Computed values

RbGd2CuSe4 (space group Cmcm), (100) surface, ending in RbGd2CuSe4 over RbGd2CuSe4; r2SCAN+rVV10; specific surface energy: 0.83 J/m^2
BiAlF6 (space group R-3), (11-20) surface, ending in F over 2 F; r2SCAN meta-GGA; specific surface energy: 0.58 J/m^2
(0001)-oriented hexagonal Hf3Nb2Ga3 surface (space group P6_3/mcm, no. 193), terminated by half a layer of Nb over Hf3Ga3; r2SCAN meta-GGA; specific surface energy: 2.28 J/m^2
(01-12)-oriented rhombohedral Mg3N2 surface (space group R-3c, no. 167), terminated by Mg over N; r2SCAN meta-GGA; specific surface energy: 1.39 J/m^2
(110)-oriented half-Heusler TiRhSb surface, terminated by TiRhSb over TiRhSb; r2SCAN meta-GGA; specific surface energy: 1.68 J/m^2
(001)-oriented tetragonal CaMnBi2 surface (space group P4/nmm, no. 129), terminated by half a layer of Bi over Ca; r2SCAN+rVV10; specific surface energy: 0.88 J/m^2
(101)-oriented tetragonal BiZr2O2 surface (space group I4/mmm, no. 139), terminated by half a layer of Bi over O; r2SCAN meta-GGA; specific surface energy: 1.14 J/m^2
Ca2CoRhSn4 (space group Amm2), (010) surface, ending in Ca2CoRhSn4 over Ca2CoRhSn4; r2SCAN meta-GGA; specific surface energy: 1.03 J/m^2
(01-12)-oriented rhombohedral Ca2Pd3Al surface (space group R-3m, no. 166), terminated by half a layer of PdAl over Ca; r2SCAN meta-GGA; specific surface energy: 1.08 J/m^2
(101)-oriented tetragonal ZrNi2P2 surface (space group I4/mmm, no. 139), terminated by P over Ni; r2SCAN meta-GGA; specific surface energy: 1.30 J/m^2
(10-10)-oriented hexagonal Ba3Fe2WO9 surface (space group P6_3mc, no. 186), terminated by BaO (out of Ba2FeWO2) over 2 O, BaFeWO (out of Ba2FeWO2) and 4 O; r2SCAN+U; specific surface energy: 0.97 J/m^2
(10-10)-oriented hexagonal BaCuP surface (space group P6_3/mmc, no. 194), terminated by half a layer of Ba over CuP; r2SCAN meta-GGA; specific surface energy: 0.88 J/m^2
(001)-oriented monoclinic YSe2 surface (space group P2_1/c, no. 14), terminated by YSe2 over YSe2; r2SCAN meta-GGA; specific surface energy: 0.58 J/m^2
YNiB4 (space group I4/mmm), (111) surface, ending in 3 B over 4 B; r2SCAN meta-GGA; specific surface energy: 1.95 J/m^2
Nb5Si3 (space group I4/mcm), (101) surface, ending in Nb over Si; r2SCAN meta-GGA; specific surface energy: 2.27 J/m^2
CdZnGe2As4 (space group I-4), (100) surface, ending in 2 As over CdZnGe2; r2SCAN meta-GGA; specific surface energy: 0.66 J/m^2